Simulation summary

At the HSE06 level, ZrTi$_3$Si$_4$ [Cm] (+2% uniaxial strain along [100], other dimensions held) shows a calculated energy gap of 0.00 eV.